{"formula": "interstitial C at the asymmetric 35.4° grain boundary (1 -4 1)/(-11 -4 5) (Σ27) in fcc Cu", "case": "site ranked 22 of 65 from the most stable by a learned potential, 1.23 solute atoms per nm²", "xc": "r²SCAN + Landauer transport", "remark": "this method missed its lab check on pure metals' clean boundaries", "specific resistance added to the clean boundary's [fΩ m²]": 0.116, "specific resistance [fΩ m²]": 0.283, "mean electron reflection probability [%]": 24.2, "Landauer conductance per area [×10¹⁵ S/m²]": 0.8568}